First-principles data

Ca6GeSi2 [Immm]
functional: r²SCAN
magnetic moment: 0.21 μ_B/atom

Cu3InCr8S16 [R3m]
functional: r²SCAN
magnetic moment: 0.79 μ_B/atom

GaCuNiMn [F-43m]
functional: r²SCAN
magnetic moment: 0.95 μ_B/atom

MnCu₂AsO₆ [P1]
functional: r2SCAN+U
magnetic moment: 0.40 μ_B/atom

ZrCrSc₂S₆ [R3]
functional: r²SCAN
magnetic moment: 0.40 μ_B/atom

CuVNb₆ [I4/mmm]
functional: r²SCAN
magnetic moment: 0.00 μ_B/atom

PuCuRbBr₆ [C2/c]
functional: r2SCAN+U+rVV10
magnetic moment: 0.44 μ_B/atom

Co₂Nb₄C [Fd-3m]
functional: r²SCAN
magnetic moment: 0.51 μ_B/atom